I4̄2d ZnSiAs₂(100)/F4̄3m GaAs(100) interface, fit 2 by r2SCAN+rVV10 with dielectric-dependent hybrid r2SCAN band edges (remark: not checked against measurements) → valence band lineup (ZnSiAs₂ measured from GaAs) -0.13 eV, conduction band lineup (ZnSiAs₂ measured from GaAs) 0.30 eV
Ge/In₀.₅Al₀.₁₈₇₅Ga₀.₃₁₂₅P heterojunction (substrate: Ge(110)) by HSE06 + SOC → valence band lineup (Ge measured from In₀.₅Al₀.₁₈₇₅Ga₀.₃₁₂₅P) 1.131 eV, calculated band gap Eg of Ge 0.716 eV, calculated band gap Eg of In₀.₅Al₀.₁₈₇₅Ga₀.₃₁₂₅P 2.153 eV
R3̄m KDyS₂(0001)/R3̄m Ba₂NF(0001) interface by r2SCAN+rVV10 with HSE06 band edges (remark: 4f levels left out) → valence band lineup (KDyS₂ measured from Ba₂NF) 0.79 eV, conduction band lineup (KDyS₂ measured from Ba₂NF) 2.11 eV
P3₁21 BaZnO₂(011̄2)/P4̄3m Cu₃TaTe₄(100) interface by r2SCAN+rVV10 with HSE06 band edges → valence band lineup (BaZnO₂ measured from Cu₃TaTe₄) -1.17 eV, conduction band lineup (BaZnO₂ measured from Cu₃TaTe₄) 1.18 eV
amorphous Al₂O₃/CrTi interface by r²SCAN (remark: a learned potential made the glass; this method failed a lab check: effective work function on HfO₂) → eWF 3.697 eV
P63/mmc Ru2B3(10-12) on P-3m1 TiS2(0001) by r2SCAN+rVV10 (remark: this method failed a lab check: work of separation) → interfacial work of separation 1.16 J m⁻²
F4̄3m SiC(110)/P6₂22 CrSi₂(101̄0) interface by r2SCAN+rVV10 → minimum interfacial distance 1.93 angstrom
Pmn2₁ Ag₃PS₄(010)/P3̄m1 Ag₂BaS₂(0001) interface by r2SCAN+rVV10 with HSE06 band edges → valence band lineup (Ag₃PS₄ measured from Ag₂BaS₂) 0.03 eV, conduction band lineup (Ag₃PS₄ measured from Ag₂BaS₂) 0.34 eV
Fm3̄m LaTe(100)/Pmc2₁ ScAlN₂(010) [wurtzite (10-10)] interface by r2SCAN+rVV10 → minimum interfacial distance 2.64 angstrom, interface dipole 0.94 eV
LuB₂ contact to 4H-SiC(0001̄) by r2SCAN with HSE06 band edges (remark: this method failed its lab check) → n-SBH 1.08 eV, p-SBH 2.06 eV
PdCu₃ contact to β-Ga₂O₃(001) by r2SCAN with HSE06 band edges (remark: this method failed its lab check) → n-SBH 1.50 eV, p-SBH 2.68 eV
TiSe on GaN(0001) by r²SCAN → interfacial energy per unit area (γ_int) 0.24 J m⁻²